With a dielectric-dependent hybrid+SOC, we obtain for the LaScO₃/Ba₀.₅Sr₀.₅Sn₀.₇₅Ge₀.₂₅O₃ heterojunction on LaScO₃(001) a valence band offset ΔEv (positive if lower in Ba₀.₅Sr₀.₅Sn₀.₇₅Ge₀.₂₅O₃) of 0.382 eV, a theoretical bandgap of LaScO₃ of 6.168 eV and a theoretical bandgap of Ba₀.₅Sr₀.₅Sn₀.₇₅Ge₀.₂₅O₃ of 3.117 eV. With r2SCAN+rVV10 with HSE06 band edges, we obtain for Pm-3m MgAg(110) on F-43m GaP(110) (remark: this method failed a lab check: a barrier's change between two metals on one substrate) a Schottky barrier Φn of 1.20 eV and a Schottky barrier Φp of 1.01 eV. With r2SCAN+rVV10, we obtain for Pm-3m CsPbF3(100) on P4/nmm CaHBr(001) a separation work of 0.17 J/m^2, a minimum interfacial distance of 3.42 angstrom and an interface dipole Δ of -0.12 eV. Calculations on the tetragonal In(001)/cubic PdSb₂(100) interface with r2SCAN+rVV10 yield a separation work of 1.15 J/m^2, a minimum interfacial distance of 2.70 angstrom and a CPD of -0.63 eV. With r2SCAN+rVV10, we obtain for Pm-3m TmAu(110) on P21/c La2SiO5(100) (remark: this method failed a lab check: work of separation) a separation work of 1.31 J/m^2. Calculations on Al0.5Ga0.5As/In0.0625Al0.9375P on GaAs(001) with HSE06+SOC yield a conduction band offset ΔEc (positive if lower in Al₀.₅Ga₀.₅As) of -0.640 eV, a valence band offset ΔEv (positive if lower in In₀.₀₆₂₅Al₀.₉₃₇₅P) of 0.603 eV, a theoretical bandgap of Al₀.₅Ga₀.₅As of 1.956 eV and a theoretical bandgap of In₀.₀₆₂₅Al₀.₉₃₇₅P of 1.919 eV. With r2SCAN, we obtain for TiS/Si(111) a γ_int of 0.92 J/m^2. With r2SCAN, we obtain for LaIr₂/3C-SiC(110) a γ_int of 2.01 J/m^2. With r2SCAN with HSE06 band edges, we obtain for a-HfSiO₄ with a Zn metal gate (remark: a learned potential made the glass; doubtful) a Schottky barrier Φp of 4.716 eV. Calculations on P42/mnm SnO2(101) on I41/a BaWO4(101) with r2SCAN+rVV10 with HSE06 band edges yield a valence band offset ΔEv (positive if lower in BaWO₄) of 0.26 eV and a conduction band offset ΔEc (positive if lower in BaWO₄) of -3.10 eV. With r2SCAN with HSE06 band edges, we obtain for Nb₃Pb/6H-SiC(000-1) (remark: this method failed its lab check) a Schottky barrier Φn of 1.50 eV and a Schottky barrier Φp of 1.41 eV. Calculations on the cubic DyH₂(110)/cubic ScPdSb(110) interface with r2SCAN+rVV10 with HSE06 band edges (remark: this method failed a lab check: a barrier's change between two metals on one substrate; 4f levels left out) yield a Schottky barrier Φn of 0.44 eV and a Schottky barrier Φp of -0.04 eV. With r2SCAN with HSE06 band edges, we obtain for ZrVSi/c-BN(110) (remark: this method failed its lab check) a Schottky barrier Φn of 2.59 eV and a Schottky barrier Φp of 3.19 eV. With r2SCAN+rVV10, we obtain for Pmc21 AlInN2(100) [wurtzite (11-20)] on I4mm BaSrTi2O6(110) [perovskite (100)] a separation work of 2.82 J/m^2, a minimum interfacial distance of 1.99 angstrom and an interface dipole Δ of -0.60 eV. Calculations on largely disordered NiZr on amorphous Al2O3 with 4.5 O/nm² between them with r2SCAN with HSE06 band edges (remark: a learned potential made the glass; doubtful) yield a Schottky barrier Φp of 4.608 eV. Calculations on R-3m Pt3Te4(0001) on P21/c HfO2(10-1) with r2SCAN+rVV10 yield a minimum interfacial distance of 2.74 angstrom and an interface dipole Δ of -0.41 eV. With r2SCAN+rVV10 with HSE06 band edges, we obtain for the cubic Rb₃AuO(110)/cubic InAs(110) heterointerface a valence band offset ΔEv (positive if lower in InAs) of 0.75 eV and a conduction band offset ΔEc (positive if lower in InAs) of 1.43 eV. With r2SCAN+rVV10, we obtain for P4/nmm LaSF(001) on Fd-3m Ge(100) a separation work of 0.93 J/m^2, a minimum interfacial distance of 2.47 angstrom and an interface dipole Δ of -0.28 eV. Calculations on Fm-3m TiN(100) on R-3m RbSmO2(0001) with r2SCAN+rVV10 (remark: this method failed a lab check: work of separation) yield a separation work of 0.25 J/m^2. With r2SCAN+rVV10, we obtain for CuZn(110)/spinel-type ZnGa₂O₄(001) (remark: this method failed a lab check: a work of adhesion's change between two substrates) an ideal work of separation (W_sep) of 1.05 J/m^2, a min(W_sep, 2γ_metal) of 1.05 J/m^2 and a Young contact angle θY of 111 degrees. With r2SCAN+rVV10 with HSE06 band edges, we obtain for NiAl(110)/HfO₂(001) (baddeleyite type) a Schottky barrier Φn of 1.65 eV. With r2SCAN+rVV10, we obtain for the tetragonal Pt₂Si(100)/cubic BaS(100) interface (remark: this method failed a lab check: work of separation) a separation work of 0.98 J/m^2. With r2SCAN, we obtain for crystalline TaN on amorphous ZrO2 with 2 O/nm² between them (remark: a learned potential made the glass; this method failed its lab check) an effective work function of 4.540 eV. Calculations on a-Al₂O₃ with a crystalline Mg metal gate with r2SCAN with HSE06 band edges (remark: a learned potential made the glass; doubtful) yield a Schottky barrier Φp of 4.946 eV.